At the r2SCAN+rVV10 level, B-terminated ScB2(11−21) covered by CoAl(110) shows an interfacial work of separation of 4.22 J m-2, a work of adhesion (capped at twice the metal surface energy) of 4.22 J m-2, an equilibrium wetting angle θeq of 55 degrees and an interlayer distance at the interface of 1.47 Å.